Calculated properties

Cu solute at the (20-21)[1-210] symmetrical tilt grain boundary in hcp Ru, most energetically favourable site, 1 impurity atom per 0.72 nm²; r2SCAN meta-GGA; r<sub>min</sub>(Cu–Ru) measured from the solute: 2.68 Å; Bader charge of the copper solute: 0.08 e; Voronoi polyhedral volume of the Cu solute atom: 14.9 Å^3